Zr₃SeTe₅ (P3m1, trigonal), (0001) plane strained biaxially by +1.6%, remaining dimensions unchanged by r²SCAN+D3(BJ) => lowest optical phonon at the zone centre (negative if imaginary) 18.69 cm⁻¹
spinel nickel germanate, 16 GPa by PBEsol => lowest optical phonon at the zone centre (negative if imaginary) 169.0 cm⁻¹
Pb₃BaSe₄ (Cmmm, orthorhombic) by PET-MAD-S 1.6 (machine-learned potential) => lowest optical phonon at the zone centre (negative if imaginary) -42.41 cm⁻¹
α-V2O5 (Pmmn), +4.5% uniaxial strain along [010] by HSE06 (remark: doubtful: it relaxed to a cell whose proportions differ from the given one's by over 8%) => lowest optical phonon at the zone centre (negative if imaginary) 65.25 cm⁻¹
Cu₂Ti (P6/mmm, hexagonal) by PBEsol => lowest optical phonon at the zone centre (negative if imaginary) 80.63 cm⁻¹, resistivity from phonons at 300 K (in the basal plane) 28.00 μΩ cm, resistivity from phonons at 300 K (along c) 15.85 μΩ cm, electron-phonon coupling constant λ 0.512, electrons' mean free path at 300 K 4.282 nm
AlBN₂ (Pm, monoclinic), under biaxial strain of +2.4% in the (100) plane by rev-vdW-DF2 => lowest optical phonon at the zone centre (negative if imaginary) 271.1 cm⁻¹, mean lattice thermal conductivity at 300 K 52.36 W/(m K), mean lattice thermal conductivity at 300 K with a single isotope of each element 52.92 W/(m K)
In₂Ga₄PSb₅ (P3m1, trigonal) by r²SCAN => lowest optical phonon at the zone centre (negative if imaginary) 26.83 cm⁻¹
Al₂PAsO₈ (Cmmm, orthorhombic), shear strain of +2.4% between the [001] and [100] directions by HSE06 => lowest optical phonon at the zone centre (negative if imaginary) 193.5 cm⁻¹